Crystal  Space group  System  Theory  Result  experimental value
SnO2  P3121  +1% biaxial strain in the (10-10) plane, other dimensions held  PBEsol  me* 0.33 m0  unstrained SnO2 (P42/mnm): electron mass 0.3 m_e (density-of-states)
Mg3CTe  Pm-3m  -  GW (G0W0 from PBE)  theoretical band gap 1.21 eV  -